First-principles data

When Rb2NaLiSr4I12 (C2/m) is calculated with r²SCAN+rVV10, the total magnetic moment per atom is 0.0 μB per atom.
When trigonal MoTaTi(10-11) surface (P3m1, trigonal) is calculated with r²SCAN, the specific surface energy is 2.7 J/m2.